Computed values

Calculations on AgCu2Ga8 in C2/m, No. 12 with DFT (r2SCAN) yield a width of the hyperbolic frequency range of 0.00 eV and an interband ε_2 averaged over 800–2500 nm of 85.